DFT results

orthorhombic V₁₅W (space group Cmmm), Ti dopant on a vanadium site (site 4 of 7), 6.67% Ti by AM05 => electronic DOS in a window of about ±0.4 eV centered on the Fermi energy 1.628 states/eV per atom